First-principles data

[HSE06 on r2SCAN geometries] selenium-doped SnO2 (space group P42/mnm) with 2.08% of the oxygen substituted (1.1×10²¹ dopant atoms/cm³), periodic array of neutral dopants, at the undoped r2SCAN lattice, site symmetry m, no spin-orbit coupling (remark: not checked against measurements; another form is close in energy, and other methods may prefer it): calculated mean energy of the lowest Se p level in the gap (above the valence band edge) = 0.530 eV, calculated bottom of the lowest Se p level in the gap (above the valence band edge) = 0.52 eV, calculated top of the lowest Se p level in the gap (above the valence band edge) = 0.56 eV, filling of the lowest Se p level in the gap = 100 %, share on Se of the lowest Se p level in the gap = 30 %